Calculations on Ti2Ni2Al (space group P42/mnm) with DFT-r2SCAN yield an orbital-resolved DOS at E$_{F}$ for Ti 3d (eV⁻¹ per Ti atom) of 0.82, an orbital-resolved DOS at E$_{F}$ for Ni 3d (eV⁻¹ per Ni atom) of 0.31 and an orbital-resolved DOS at E$_{F}$ for Al 3p (eV⁻¹ per Al atom) of 0.34.
With DFT-r2SCAN, we obtain for Rh2Zn11 (space group I-43m) an orbital-resolved DOS at E$_{F}$ for Rh 4d (eV⁻¹ per Rh atom) of 0.45 and an orbital-resolved DOS at E$_{F}$ for Zn 3d (eV⁻¹ per Zn atom) of 0.007.
With DFT-r2SCAN, we obtain for Ti$_{3}$Pd$_{7}$ (space group C2/m) a d ln M/d ln V of 2.50 and an incompressibility K of 189 GPa.
With DFT-r2SCAN, we obtain for Y$_{4}$Ru$_{2}$Pd (space group R-3m) a bulk resistivity times mean free path along the axis where the product is largest of 27.1 ×10⁻¹⁶ Ω m².
Calculations on BaCaN$_{4}$ (space group C2) with DFT-r2SCAN yield a formation energy of -0.62 eV/atom.
With DFT-HSE06, we obtain for LaClF$_{2}$ (space group Cmcm) a calculated minimum vertical gap between the valence and conduction bands of 6.84 eV and a calculated E$_{gap}$ with SO coupling of 6.69 eV.
Calculations on Cs2LiVF6 (space group C2/m) with r2SCAN+U yield a principal EFG component V$_{zz}$ at the Cs site of 3.75 ×10²¹ V/m², an asymmetry parameter η of the Cs EFG tensor of 0.30, a Cs quadrupolar coupling constant C$_{Q}$ (absolute value) of 0.311 MHz, a highest NQR transition frequency for Cs of 0.066 MHz, a principal EFG component V$_{zz}$ at the Li site of 0.116 ×10²¹ V/m² and an asymmetry parameter η of the Li EFG tensor of 0.35.
Calculations on La$_{4}$SiAsTe$_{2}$ (space group P2/m) with r2SCAN+rVV10 yield a formation energy of -1.65 eV/atom.